Formula & Symmetry & System & Theory & Coherence (tunnelling) conductivity normalised to total κL at 300 K (BTE, MLIP force constants) [%] & Four-phonon scattering fraction for heat-carrying phonons at 300 K (BTE, MLIP) [%] & MFP below which phonons contribute 50% of κ_lat at 300 K (ML potential, BTE) [nm] & Lattice thermal conductivity κa at 300 K (Boltzmann transport, ML potential) [W/(m K)] & κL along b at 300 K (BTE, MLIP) [W/(m K)] & c-axis lattice thermal conductivity at 300 K from the Boltzmann transport equation with a machine-learned potential [W/(m K)] & experiment \\
\hline
MgAl3SiP5 & P1 & temperature: 300 & Boltzmann equation in PET-MAD, on a structure that the potential relaxed and DFT didn't & 0.32 & 5.6 & 227.5 & 41.65 & 44.46 & 42.40 & - \\
Al2O3 & R-3c & temperature: 300, grain: 20 & Boltzmann equation in PET-MAD, on a structure that the potential relaxed and DFT didn't & 2.00 & 4.0 & 39.0 & 29.94 & 29.94 & 33.78 & thermal conductivity = 0.3 W/(cm K) (corundum, in the basal plane, 298 K), thermal conductivity = 0.33 W/(cm K), or 33 W/(m K) (corundum, along c, 298 K) \\
Ba3CaCe4As8 & R-3m & temperature: 300 & Boltzmann equation in PET-OMat, on a structure that the potential relaxed and DFT didn't & 6.76 & 10.6 & 27.4 & 3.07 & 3.07 & 4.29 & - \\
CaMg2P2 & P-3m1 & temperature: 300 & Boltzmann equation in PET-MAD, on a structure that the potential relaxed and DFT didn't & 1.34 & 6.4 & 30.5 & 8.56 & 8.56 & 7.01 & - \\
Ba11SnSiAs8 & Iba2 & temperature: 300 & Boltzmann equation in PET-MAD, on a structure that the potential relaxed and DFT didn't & 59.72 & 12.5 & 11.0 & 0.35 & 0.31 & 0.33 & - \\
Li4ScCl7 & F-43m & temperature: 300 & Boltzmann equation in PET-MAD, on a structure that the potential relaxed and DFT didn't & 14.00 & 27.0 & 19.8 & 1.85 & 1.85 & 1.85 & - \\
Be3WN4 & Pmn21 & temperature: 300 & Boltzmann equation in PET-MAD, on a structure that the potential relaxed and DFT didn't & 0.70 & 2.5 & 127.5 & 38.61 & 30.96 & 33.48 & - \\
CuHg2GaSe4 & I-42m & temperature: 300 & Boltzmann equation in PET-MAD, on a structure that the potential relaxed and DFT didn't & 13.47 & 32.5 & 6.2 & 1.00 & 1.00 & 0.66 & - \\
NiGeO3 & Pnma & temperature: 300 & Boltzmann equation in PET-OMat, on a structure that the potential relaxed and DFT didn't & 2.02 & 4.6 & 49.5 & 14.11 & 25.68 & 8.08 & - \\
PbMg2V2O8 & I41cd & temperature: 300 & Boltzmann equation in PET-MAD, on a structure that the potential relaxed and DFT didn't & 28.62 & 4.7 & 40.8 & 1.98 & 1.98 & 2.73 & - \\
Cu3TaTe3Se & R3m & temperature: 300 & Boltzmann equation in PET-MAD, on a structure that the potential relaxed and DFT didn't & 1.00 & 10.0 & 125.0 & 5.04 & 5.04 & 5.49 & - \\
Mg3BeSe4 & I-42m & temperature: 300 & Boltzmann equation in PET-MAD, on a structure that the potential relaxed and DFT didn't & 0.55 & 11.3 & 167.2 & 20.99 & 20.99 & 19.11 & - \\
Na2BaCe2As4 & R-3m & temperature: 300 & Boltzmann equation in PET-OMat, on a structure that the potential relaxed and DFT didn't & 3.74 & 10.5 & 16.9 & 3.99 & 3.99 & 1.42 & - \\
CaTi3W2Fe3Co2As6 & P3m1 & temperature: 300 & Boltzmann equation in PET-MAD, on a structure that the potential relaxed and DFT didn't & 2.53 & 2.9 & 31.0 & 10.39 & 10.39 & 3.42 & - \\
HfO2 & P42/mnm & temperature: 300 & Boltzmann equation in PET-MAD, on a structure that the potential relaxed and DFT didn't & 0.97 & 4.6 & 41.3 & 21.96 & 21.96 & 31.18 & HfO2 (monoclinic, P21/c): thermal conductivity = 1.14 W/(m K); HfO2 (phase not stated): thermal conductivity = 1.7 W/(m K) \\
CsZnAuTe2 & Cmme & temperature: 300 & Boltzmann equation in PET-MAD, on a structure that the potential relaxed and DFT didn't & 16.89 & 23.6 & 7.2 & 0.48 & 0.25 & 0.56 & - \\